| Crystal | System | Method | Remark | Hf 4f7/2 BE shift from the substrate signal [eV] |
|---|---|---|---|---|
| hydroxyl-covered monoclinic HfO2(-111) with OH densities of 2.3 nm⁻² (terminal) and 2.3 nm⁻² (bridging) | surface Hf atom (bonded to 6 O, and to Cl of the adsorbate; 1.8 Å below the adsorbate-free surface's top heavy atom; one of 2 alike) beside intact adsorbed Si(nPr)Cl3, coverage 0.76 per nm² | PBEsol ΔSCF on r2SCAN+rVV10 geometries | its lab check passed, but had no case like this; at best metastable, as a reacted form is lower; less sure for a transition metal in a compound | 0.04 |